Computed values

Nb$_2$ScSi$_2$(1 0 0) surface (P4/mbm), 17.1 Å thick layer
functional: GGA-PBEsol
calculated band gap: 0.00 eV

NiCoFe$_3$, slab model of the (11-20) surface, thickness ≈ 7 Å, Mn substituted for the outermost Fe
functional: HSE
calculated band gap: 0.00 eV